rev-vdW-DF2 predicts that TiP₂O₆F₂ in #147 has a formation energy of -2.70 eV per atom. DFT-r2SCAN gives GaB₅N₃P₃ in #8 a density of states within about 0.4 eV of the Fermi level of 0.133 states/eV per atom. DFT-HSE06 gives Gd₂S₂Te in #164 a computed band gap of 2.12 eV. DFT-HSE06 predicts that Zr₂NiPd in #26 has a volume of 17.8 Å³ per atom. DFT-r2SCAN predicts that Ta5W4Mo in P4/mmm (+1.5% uniaxial strain along [110]) has a mean transverse strain of -0.542 %. MACE-MPA-0 (machine-learned potential) gives La₃YIn₄ in #123 a bulk modulus of 49 GPa. DFT-PBEsol gives Mg₂CuScSe₄ in #82 (at a pressure of 6 GPa) a volume of 22.8 Å³ per atom. DFT-PBEsol gives Pt₈Zr in #139 a formation energy of -0.51 eV per atom. BEEF-vdW predicts that CrPt₄RhP in #123 has a volume of 15.3 Å³ per atom. DFT-PBEsol predicts that Au4TeSe5 in I4/m (remark: doubtful) has a reflectance at 589 nm of 78.80 %, an extinction coefficient at 589 nm of 5.099 and a refractive index at 193 nm of 0.875. DFT-PBEsol gives Bi₂CN₂O₂ in #164 a volume of 15.5 Å³ per atom. DFT-r2SCAN gives C-type Y₂O₃ a mean electron effective mass of 0.55 electron masses. r2SCAN+D3(BJ) predicts that C₂₂H₁₄N₂ in #14 (remark: without LO-TO splitting) has a highest zone-center phonon frequency of 3569 cm⁻¹. HSE12s gives CsScS₂ in #194 a computed band gap of 2.67 eV. r2SCAN+rVV10 gives Pt₆Cu₈SnPb in #2 (under biaxial strain of -1.5% in the (001) plane) a density of states within about 0.4 eV of the Fermi level of 0.319 states/eV per atom. DFT-PBEsol gives Ga7As4Sb3 in R3 a volume of 25.0 Å³ per atom.